DFT results

compound, system, method, remark, result
baddeleyite-type HfO2, Li interstitial adjacent to C at the O position, DFT-HSE06, the host may rearrange around C_O–Li_i(+7); C_O–Li_i(+7) may not be converged; shallow levels aren't counted, upper limit of the stable charge-state range 7 e
diamond cubic Si, O interstitial adjacent to an Au substitutional, DFT-HSE06, shallow levels aren't counted, upper limit of the stable charge-state range 1 e; q_min (most negative stable charge) -1 e